Simulation summary

Q: What does DFT-r2SCAN give for CsBr<sub>2</sub>F (P4/mmm, No. 123)?
A: The optical permittivity ε<sub>opt</sub> is 3.32, the wavenumber of the lowest optical phonon at the Γ point is -65 cm⁻¹ and the highest zone-centre phonon wavenumber with the longitudinal-optical (LO) correction is 289 cm⁻¹.